Calculated properties

| Formula | System | Theory | Remark | Isotropic ²⁷Al hyperfine coupling a [MHz] | Axial ²⁷Al hyperfine coupling b (A∥ = a + 2b) [MHz] |
|---|---|---|---|---|---|
| 2H-AlN | Zn-for-Al substitution, charge +1, spin 1, about Cs symmetry, nucleus: Al with 4 N at 1.87 to 1.93 Å, 1.93 Å from the atom with the most spin | DD-PBE0 on HSE06 geometries | the isotropic part lacks core polarization | -9.95 | 0.73 |